BaMg9In2 (space group I41/amd) was studied in DFT (r2SCAN), where its imaginary part of the interband dielectric function at 0.5 eV equals 80, its imaginary part of the interband dielectric function at 0.75 eV equals 64, its imaginary part of the interband dielectric function at 1 eV equals 62, its imaginary part of the interband dielectric function at 1.25 eV equals 61, its imaginary part of the interband dielectric function at 1.5 eV equals 44 and its imaginary part of the interband dielectric function at 2 eV equals 24.
Within r2SCAN+rVV10, C11H8Cl2N2OZn (space group C2/c) is found to have a density-of-states mass of conduction electrons of 4.8 m₀, an effective density of states in the conduction band at 300 K of 2.7e+20 per cm³, an energy separation between the two lowest conduction bands of 0.01 eV, an effective hole mass of 4.4 m₀, a density of states effective mass of holes of 4.0 m₀ and a valence-band effective DOS at 300 K of 2e+20 per cm³.
Within r2SCAN+rVV10, copper aluminum ditelluride (space group Pm) is found to have an average Bader charge of Cu of 0.07 e, an average Bader charge of Al of 2.00 e and an average Bader charge of Te of -1.04 e.
Within r2SCAN+rVV10, Rb2GaAlS4 (space group Fddd) is found to have an electron occupation of the 3p subshell per sulfur atom of 4.9 and a band center ε_3p − E_VBM of occupied S states of -1.68 eV.
Ca2MgZn (space group Cmcm) was studied in DFT (r2SCAN), where its formation energy per atom equals -0.2 eV atom⁻¹.
Within DFT (r2SCAN), Zr2RhPt9 (space group P4/mmm) is found to have a total DOS at the Fermi energy calculated with SOC of 0.76 per eV per atom and an E_coh (SOC) of 5.93 eV atom⁻¹.
HgZnO2 (space group Pna21) was studied in DFT (r2SCAN), where its hole eff. mass (b direction) equals 1.9 m₀, its mh* along a equals 6.5 m₀ and its hole effective mass along the c axis equals 21 m₀.
Within DFT (r2SCAN), SrMg5Ir2 (space group Immm) is found to have an electric field gradient Vzz at Sr of 7.98 ×10²¹ V/m², a Sr quadrupolar asymmetry parameter ηQ of 0.02, a Sr quadrupolar coupling magnitude of 58.8 MHz and a maximum strontium nuclear quadrupole resonance (NQR) frequency of 9.81 MHz.